Ge1 S1 Se7 Sn3 (space group P3m1), neutral S-on-Sn antisite (site 3 of 3), 48-atom supercell by rVV10 -> calculated HOMO-LUMO gap 0.000 eV
tetragonal silicon(IV) sulfide, Mn incorporated on the Si sublattice, substituted fraction x = 1/8 by CAM-B3LYP -> calculated HOMO-LUMO gap 0.000 eV, net μ_spin per cell 3 μB, largest single-site spin moment (m_max) 3.532 μB